amorphous Si3N4 with 4.3 NH2 and 4.3 NH per nm², reaction [C5H7O2]* + HfCp2Me2 → Me* + [C5H7O2]Hf(C5H5)2Me (HfCp2Me2 = bis(cyclopentadienyl)dimethylhafnium) at a full inhibitor layer of acetylacetone (enol) (bound by Hacac + NH2* → C5H7O2* + NH3; 3.4 per nm²), less one molecule per cell,, 1.16 nm² cell, gas at 10 Pa
functional: transition-state theory on HSE06-D3(BJ)//r2SCAN+rVV10
remark: not checked against measurements; from a constrained structure, not a true saddle; its edge-sharing tetrahedra may be unusually reactive; one patch of a glass that a learned potential made; the final products' energy is unknown; the slab has a lower form; with estimated vibrations
base-10 logarithm of the per-site net rate in s⁻¹ at 150 °C, assuming no competing reactions: -48.8
base-10 logarithm of the per-site net rate in s⁻¹ at 250 °C, assuming no competing reactions: -40.1
base-10 logarithm of the per-site net rate in s⁻¹ at 350 °C, assuming no competing reactions: -34.1

amorphous Al₂O₃ with 7.2 OH/nm², reaction [C5H7O2]* + Hf(NMe2)4 → NMe2* + [C5H7O2]Hf(NMe2)3* (Hf(NMe2)4 = tetrakis(dimethylamido)hafnium) at a full inhibitor layer of acetylacetone (enol) (bound by Hacac + OH* → C5H7O2* + H2O; 3.6 per nm²), less one molecule per cell,, lateral cell area 1.11 nm², under 10 Pa of gas
functional: transition-state theory on optB88-vdW//r2SCAN+rVV10
remark: not checked against measurements; an unconfirmed saddle; one patch of a glass that a learned potential made; the product can fall back, so it assumes a further step that takes 1 s; the slab has a lower form; with estimated vibrations
base-10 logarithm of the per-site net rate in s⁻¹ at 150 °C, assuming no competing reactions: -25.1
base-10 logarithm of the per-site net rate in s⁻¹ at 250 °C, assuming no competing reactions: -22.3
base-10 logarithm of the per-site net rate in s⁻¹ at 350 °C, assuming no competing reactions: -21.9

clean (0001) surface of ruthenium, reaction HfCp2Cl2 → C10H9Cl2Hf* + H* (by C-H scission; HfCp2Cl2 = dichlorobis(cyclopentadienyl)hafnium) at a full inhibitor layer of aniline (bound by aniline → C6H6N* + ½ H2; 1.9 per nm²), lateral cell area 1.57 nm², under 10 Pa of gas
functional: transition-state theory on rev-vdW-DF2//r2SCAN+rVV10
remark: not checked against measurements; assumes that the H is carried off; with estimated vibrations
base-10 logarithm of the per-site net rate in s⁻¹ at 150 °C, assuming no competing reactions: 3.2
base-10 logarithm of the per-site net rate in s⁻¹ at 250 °C, assuming no competing reactions: 2.3
base-10 logarithm of the per-site net rate in s⁻¹ at 350 °C, assuming no competing reactions: 1.7

bare W(110), reaction Hf(MeCp)2Me(OMe) → C14H19HfO* + H* (by C-H scission; Hf(MeCp)2Me(OMe) = methoxo(methyl)bis(methylcyclopentadienyl)hafnium) at a full inhibitor layer of acetic acid (bound by AcOH → C2H3O2* + ½ H2; 7.4 per nm²), less one molecule per cell,, 1.48 nm² cell, gas at 10 Pa
functional: transition-state theory on optB88-vdW//r2SCAN+rVV10
remark: not checked against measurements; a product has no bond to the surface, and might desorb; an unconfirmed saddle; assumes that the H is carried off; with estimated vibrations
base-10 logarithm of the per-site net rate in s⁻¹ at 150 °C, assuming no competing reactions: -23.7
base-10 logarithm of the per-site net rate in s⁻¹ at 250 °C, assuming no competing reactions: -20.0
base-10 logarithm of the per-site net rate in s⁻¹ at 350 °C, assuming no competing reactions: -17.4

amorphous MoO₃, OH coverage 4.1 nm⁻² (native MoOx model), reaction Ru(dmpd)2 → Ru(dmpd)* + dmpd* (Ru(dmpd)2 = bis(2,4-dimethylpentadienyl)ruthenium), lateral cell area 1.46 nm², under 10 Pa of gas
functional: transition-state theory on rev-vdW-DF2//r2SCAN+rVV10
remark: this method missed its lab check on sticking probabilities; a structure isn't fully relaxed; from a constrained structure, not a true saddle; includes a surface proton's move; its electronic state is in doubt; one patch of a glass that a learned potential made; the product can fall back, so it assumes a further step that takes 1 s; with estimated vibrations
base-10 logarithm of the per-site net rate in s⁻¹ at 150 °C, assuming no competing reactions: -20.4
base-10 logarithm of the per-site net rate in s⁻¹ at 250 °C, assuming no competing reactions: -20.0
base-10 logarithm of the per-site net rate in s⁻¹ at 350 °C, assuming no competing reactions: -19.7
base-10 logarithm of the per-site net rate in s⁻¹ at 450 °C, assuming no competing reactions: -19.5

amorphous SiO₂ with 4.1 OH/nm², reaction C3H9Si* + H2 → C3H10Si + H* at a full inhibitor layer of (diethylamino)trimethylsilane (bound by SiMe3(NEt2) + H* → SiC3H9* + C4H11N; 2.8 per nm²), lateral cell area 1.45 nm², under 10 Pa of gas
functional: transition-state theory on optB88-vdW//r2SCAN+rVV10
remark: r2SCAN+rVV10 missed its lab check on layers' densities and losses; one patch of a glass that a learned potential made; the loss may only thin the layer; the slab has a lower form
base-10 logarithm of the per-site net rate in s⁻¹ at 150 °C, assuming no competing reactions: -26.6
base-10 logarithm of the per-site net rate in s⁻¹ at 250 °C, assuming no competing reactions: -20.9
base-10 logarithm of the per-site net rate in s⁻¹ at 350 °C, assuming no competing reactions: -17.1
base-10 logarithm of the per-site net rate in s⁻¹ at 450 °C, assuming no competing reactions: -14.3

Cu2O(100) with 5.6 bridging OH per nm² (a model of copper's native oxide), reaction MoF6 → MoF5* + F*, 1.43 nm² cell, gas at 10 Pa
functional: transition-state theory on rev-vdW-DF2//r2SCAN+rVV10
remark: this method missed its lab check on sticking probabilities; a spin crossing wasn't calculated; a structure isn't fully relaxed; an electron probably moves on adsorption; the adsorbed molecule is an ion; the product can fall back, so it assumes a further step that takes 1 s; with estimated vibrations
base-10 logarithm of the per-site net rate in s⁻¹ at 150 °C, assuming no competing reactions: -6.8
base-10 logarithm of the per-site net rate in s⁻¹ at 250 °C, assuming no competing reactions: -6.6
base-10 logarithm of the per-site net rate in s⁻¹ at 350 °C, assuming no competing reactions: -7.5
base-10 logarithm of the per-site net rate in s⁻¹ at 450 °C, assuming no competing reactions: -8.2

amorphous TiO₂ with 4.1 OH/nm², reaction [C6H5N]H* + Ru(EtCp)2 → [C6H5N]Ru(EtCp)* + EtCpH (Ru(EtCp)2 = bis(ethylcyclopentadienyl)ruthenium) at a full inhibitor layer of aniline (bound by aniline + OH* → C6H6N* + H2O; 2.7 per nm²), lateral cell area 1.46 nm², under 10 Pa of gas
functional: transition-state theory on HSE06-D3(BJ)//r2SCAN+rVV10
remark: not checked against measurements; an unconfirmed saddle; one patch of a glass that a learned potential made; the separated products may be too high; with estimated vibrations
base-10 logarithm of the per-site net rate in s⁻¹ at 150 °C, assuming no competing reactions: -20.8
base-10 logarithm of the per-site net rate in s⁻¹ at 250 °C, assuming no competing reactions: -17.1
base-10 logarithm of the per-site net rate in s⁻¹ at 350 °C, assuming no competing reactions: -14.6

clean (110) surface of molybdenum, reaction Ru(tmm)(CO)3 → Ru(tmm)(CO)3* (between the inhibitors; Ru(tmm)(CO)3 = tricarbonyl(trimethylenemethane)ruthenium) at a full inhibitor layer of ethanol (bound by EtOH → C2H5O* + ½ H2; 5.9 per nm²), lateral cell area 1.54 nm², under 10 Pa of gas
functional: transition-state theory on r2SCAN+rVV10
remark: not checked against measurements; from a constrained structure, not a true saddle; the inhibitors move aside, over an unknown barrier; the top may be a constrained point on the way into the layer; with estimated vibrations
base-10 logarithm of the per-site net rate in s⁻¹ at 150 °C, assuming no competing reactions: -9.0
base-10 logarithm of the per-site net rate in s⁻¹ at 250 °C, assuming no competing reactions: -7.8
base-10 logarithm of the per-site net rate in s⁻¹ at 350 °C, assuming no competing reactions: -6.9

amorphous HfO₂ with 6.7 OH/nm², reaction O-H* + HfCp2Cl2 → O-Hf(C5H5)2Cl* + HCl (HfCp2Cl2 = dichlorobis(cyclopentadienyl)hafnium) at a full inhibitor layer of butanethiol (bound by BuSH + OH* → C4H9S* + H2O; 3.3 per nm²), less one molecule per cell,, lateral cell area 1.19 nm², under 10 Pa of gas
functional: transition-state theory on rev-vdW-DF2//r2SCAN+rVV10
remark: not checked against measurements; from a constrained structure, not a true saddle; one patch of a glass that a learned potential made; with estimated vibrations
base-10 logarithm of the per-site net rate in s⁻¹ at 150 °C, assuming no competing reactions: 2.9
base-10 logarithm of the per-site net rate in s⁻¹ at 250 °C, assuming no competing reactions: 2.6
base-10 logarithm of the per-site net rate in s⁻¹ at 350 °C, assuming no competing reactions: 2.4

clean (111) surface of copper, reaction [C4H9S]* + Si2Cl6 → Cl* + [C4H9S]Si(SiCl3)Cl2 at a full inhibitor layer of butanethiol (bound by BuSH → C4H9S* + ½ H2; 6.1 per nm²), less one molecule per cell,, lateral cell area 1.48 nm², under 10 Pa of gas
functional: transition-state theory on optB88-vdW//r2SCAN+rVV10
remark: not checked against measurements; with estimated vibrations
base-10 logarithm of the per-site net rate in s⁻¹ at 250 °C, assuming no competing reactions: -13.9
base-10 logarithm of the per-site net rate in s⁻¹ at 400 °C, assuming no competing reactions: -10.8
base-10 logarithm of the per-site net rate in s⁻¹ at 550 °C, assuming no competing reactions: -8.8

Si(100)-(2×1):H with one H per dimer atom, reaction Si-H* + SiMe3(NMe2) → Si-SiMe3* + HNMe2 (SiMe3(NMe2) = (dimethylamino)trimethylsilane), lateral cell area 1.18 nm², under 10 Pa of gas
functional: transition-state theory on rev-vdW-DF2//r2SCAN+rVV10
remark: this method missed its lab check on sticking probabilities
base-10 logarithm of the per-site net rate in s⁻¹ at 150 °C, assuming no competing reactions: -12.7
base-10 logarithm of the per-site net rate in s⁻¹ at 250 °C, assuming no competing reactions: -10.6
base-10 logarithm of the per-site net rate in s⁻¹ at 350 °C, assuming no competing reactions: -9.2
base-10 logarithm of the per-site net rate in s⁻¹ at 450 °C, assuming no competing reactions: -8.2

AlN(0001) with three NH₂ and one NH₃ per four surface Al atoms, reaction N-H* + hexyne → N-(hexyne·H)* (hexyne = 3-hexyne), lateral cell area 1.00 nm², under 10 Pa of gas
functional: transition-state theory on HSE06-D3(BJ)//r2SCAN+rVV10
remark: r2SCAN+rVV10 missed its lab check on sticking probabilities; a higher saddle may lie on the way; a lower path may exist; the polar slab has an unscreened field; the product can fall back, so it assumes a further step that takes 1 s
base-10 logarithm of the per-site net rate in s⁻¹ at 150 °C, assuming no competing reactions: -18.8
base-10 logarithm of the per-site net rate in s⁻¹ at 250 °C, assuming no competing reactions: -15.4
base-10 logarithm of the per-site net rate in s⁻¹ at 350 °C, assuming no competing reactions: -13.2
base-10 logarithm of the per-site net rate in s⁻¹ at 450 °C, assuming no competing reactions: -12.1

bare Co(0001), reaction Hf(NMe2)4 → Hf(NMe2)3* + NMe2* (Hf(NMe2)4 = tetrakis(dimethylamido)hafnium) at a full inhibitor layer of acetic acid (bound by AcOH → C2H3O2* + ½ H2; 6.8 per nm²), 1.47 nm² cell, gas at 10 Pa
functional: transition-state theory on rev-vdW-DF2//r2SCAN+rVV10
remark: not checked against measurements; a structure isn't fully relaxed; from a constrained structure, not a true saddle; the final products' energy is unknown; the inhibitors move aside, over an unknown barrier; with estimated vibrations
base-10 logarithm of the per-site net rate in s⁻¹ at 150 °C, assuming no competing reactions: -43.1
base-10 logarithm of the per-site net rate in s⁻¹ at 250 °C, assuming no competing reactions: -35.9
base-10 logarithm of the per-site net rate in s⁻¹ at 350 °C, assuming no competing reactions: -31.0

clean TiN(100) surface, reaction MoOF4 → MoOF4* (between the inhibitors) at a full inhibitor layer of butanethiol (bound by BuSH → C4H9S* + ½ H2; 5.6 per nm²), less one molecule per cell,, lateral cell area 1.78 nm², under 10 Pa of gas
functional: transition-state theory on optB88-vdW//r2SCAN+rVV10
remark: not checked against measurements; from a constrained structure, not a true saddle; other bonds change too; the adsorbed precursor is ionized, so this holds only at about one per cell; the product can fall back, so it assumes a further step that takes 1 s; the reference layer relaxed to a lower form; the top may be a constrained point on the way into the layer; with estimated vibrations
base-10 logarithm of the per-site net rate in s⁻¹ at 250 °C, assuming no competing reactions: 1.3
base-10 logarithm of the per-site net rate in s⁻¹ at 400 °C, assuming no competing reactions: -2.2
base-10 logarithm of the per-site net rate in s⁻¹ at 550 °C, assuming no competing reactions: -4.3

disordered RuO₂ layer on Ru(0001), with 3.8 OH per nm² (a model of ruthenium's native oxide), reaction [C2H3O2]* + Ru(tmm)(CO)3 → [C2H3O2]Ru(tmm)(CO)2* + CO (Ru(tmm)(CO)3 = tricarbonyl(trimethylenemethane)ruthenium) at a full inhibitor layer of acetic acid (bound by AcOH + OH* → C2H3O2* + H2O; 3.8 per nm²), less one molecule per cell,, lateral cell area 1.57 nm², under 10 Pa of gas
functional: transition-state theory on r2SCAN+rVV10
remark: not checked against measurements; an unconfirmed saddle; one patch of a glass that a learned potential made; the reference layer relaxed to a lower form; with estimated vibrations
base-10 logarithm of the per-site net rate in s⁻¹ at 150 °C, assuming no competing reactions: -18.3
base-10 logarithm of the per-site net rate in s⁻¹ at 250 °C, assuming no competing reactions: -15.0
base-10 logarithm of the per-site net rate in s⁻¹ at 350 °C, assuming no competing reactions: -12.8